* orthorhombic MnMoN$_2$ (Pbcm): r2SCAN single-crystal elastic constant C44 74.0 GPa, single-crystal elastic constant C55 65.3 GPa, single-crystal elastic constant C66 172 GPa
* MgH4C4O6 (C2/c): r2SCAN single-crystal elastic constant C11 59.0 GPa, single-crystal elastic constant C12 46.6 GPa, single-crystal elastic constant C13 33.6 GPa, single-crystal elastic constant C22 98.9 GPa, single-crystal elastic constant C23 16.6 GPa, single-crystal elastic constant C33 72.4 GPa
* monoclinic As$_2$S$_5$ (C2/c): r2SCAN+rVV10 single-crystal elastic constant C11 37.2 GPa, single-crystal elastic constant C12 7.8 GPa, single-crystal elastic constant C13 10.4 GPa, single-crystal elastic constant C22 17.1 GPa, single-crystal elastic constant C23 7.3 GPa, single-crystal elastic constant C33 59.6 GPa
* VSbTe4 (C2/m): r2SCAN+rVV10 single-crystal elastic constant C46 -1.3 GPa